a-GeS<sub>2</sub>, reaction Ge-S + H2O → Ge-OH + H-S of one molecule with one Ge-S bond, at one 2.14 Å bond picked for a low transition state and for a low product, with the attacked Ge bonded to 3 S, and the leaving S to 2 Ge at an angle of 100° to the bond, in the product; r2SCAN+rVV10 (remark: a learned potential made the glass; the attacked bond doesn't fully break); distance between the attacked Ge and the leaving S: 2.35 Å; Ge–O distance (attacked atom to the molecule's O): 1.75 Å; distance d(O–H) between the molecule's O and the H being transferred: 4.06 Å; internuclear distance r from the migrating H to the leaving-group S: 1.36 Å